| formula | symmetry | system | functional | ionization energy [eV] |
|---|---|---|---|---|
| YInTe3 | R3m | (11-20) surface | r²SCAN+rVV10 | 5.29 |
| MgGa2SnN4 (magnesium gallium tin nitride) | I-42m, tetragonal | (1 0 2)-oriented surface | r²SCAN+rVV10 | 5.10 |